DFT results

LiLa2VO6 (space group P21/c, monoclinic); DFT-r2SCAN; high-frequency relative permittivity 5.54; frequency of the lowest Γ-point optical mode 57 1/cm; highest Γ-point phonon frequency including LO–TO splitting 720 1/cm; frequency of the softest polar mode 57 1/cm; static birefringence 0.83
delafossite YCuO2 (space group R-3m, rhombohedral); DFT-r2SCAN; high-frequency relative permittivity 4.63; frequency of the lowest Γ-point optical mode 127 1/cm; highest Γ-point phonon frequency including LO–TO splitting 726 1/cm
TmPt4Al (space group I4/mmm, tetragonal); DFT-PBEsol; mass per unit volume 17.24 g/cm3; DOS(EF) 0.26 per eV per atom
Mg3Hg2Sn (space group Pmma); DFT-PBEsol; mass per unit volume 7.68 g/cm3; DOS(EF) 0.34 per eV per atom